compound	symmetry	case	lab value	theory	result
Nb2O5	C2/m	+0.8% uniaxial strain along [100]	unstrained Nb2O5 (B, C2/c): refractive index = 2.64 (at 632.8 nm)	r2SCAN meta-GGA	lowest Γ-point phonon frequency excluding acoustic modes (imaginary reported as negative) 86.62 cm^-1; average electronic part of the relative permittivity 3.959; long-wavelength index of refraction (isotropic average) 1.990
Ga2MnSe4	I-4	-	-	PET-OMat-S (machine-learned potential)	lowest Γ-point phonon frequency excluding acoustic modes (imaginary reported as negative) 69.84 cm^-1
Y2CuPd	Fm-3m	-	-	DFT (PBEsol)	lowest Γ-point phonon frequency excluding acoustic modes (imaginary reported as negative) 68.52 cm^-1; electron-phonon mass enhancement parameter λ 0.530; mean free path of electrons at 300 K 4.921 nm
RbMgCl3	Pm-3m	-	-	PBEsol+D3	lowest Γ-point phonon frequency excluding acoustic modes (imaginary reported as negative) 82.29 cm^-1
Sn3CSi2	Imm2	-	-	PET-OMAD-S (machine-learned potential)	lowest Γ-point phonon frequency excluding acoustic modes (imaginary reported as negative) 19.35 cm^-1
GaCd3In2Zn2Sr2	C2	-	-	DFT (PBEsol)	lowest Γ-point phonon frequency excluding acoustic modes (imaginary reported as negative) 44.35 cm^-1
TiRh2	Cmmm	-	-	HSE06 hybrid DFT	lowest Γ-point phonon frequency excluding acoustic modes (imaginary reported as negative) 93.75 cm^-1
Sb4O2S2TeSe	Cm	-2% uniaxial strain along [010]	-	rVV10	lowest Γ-point phonon frequency excluding acoustic modes (imaginary reported as negative) 36.87 cm^-1
SnAg2Au2Sb	I4mm	-	-	r2SCAN meta-GGA	lowest Γ-point phonon frequency excluding acoustic modes (imaginary reported as negative) 36.36 cm^-1
In4NAs3	Amm2	on the lattice of In4NP3	-	DFT (PBEsol)	lowest Γ-point phonon frequency excluding acoustic modes (imaginary reported as negative) 18.47 cm^-1
Co3Al2B2	Cmmm	-	-	PET-OMat-S (machine-learned potential)	lowest Γ-point phonon frequency excluding acoustic modes (imaginary reported as negative) 121.6 cm^-1
VNi6Bi	P4/mmm	-3% biaxial strain in the (001) plane, other dimensions held	-	r2SCAN meta-GGA	lowest Γ-point phonon frequency excluding acoustic modes (imaginary reported as negative) 61.00 cm^-1
Lu2Ac2Te5S	Cm	-	-	BEEF-vdW	lowest Γ-point phonon frequency excluding acoustic modes (imaginary reported as negative) 34.94 cm^-1
TbNaO2	I41/amd	-1% biaxial strain in the (001) plane	-	DFT (PBEsol)	lowest Γ-point phonon frequency excluding acoustic modes (imaginary reported as negative) 68.51 cm^-1
SrHOI	P63mc	-3% biaxial strain in the (0001) plane	-	DFT-LDA	lowest Γ-point phonon frequency excluding acoustic modes (imaginary reported as negative) 30.69 cm^-1; average electronic part of the relative permittivity 3.893; long-wavelength index of refraction (isotropic average) 1.973; signed birefringence (nε − nω) -0.032
Zn2Cd2CaTe5	R3m	+0.75% uniaxial strain along [0001]	-	HSE06 hybrid DFT	lowest Γ-point phonon frequency excluding acoustic modes (imaginary reported as negative) 14.54 cm^-1